Computed values

the reaction C2H4* → CH2CH* + H* on Ru(10-15) by harmonic transition-state theory on RPBE//rev-vdW-DF2 => log10 k$_{fwd}$ (s⁻¹) at 200 °C 8.5, log10 k$_{fwd}$ (s⁻¹) at 300 °C 9.3, log10 k$_{fwd}$ (s⁻¹) at 400 °C 9.9, base-10 logarithm of the per-site reverse rate constant in s⁻¹ at 300 °C and unit coverages 10.5, log10 of the reaction probability per gas-surface collision at 300 °C 0.0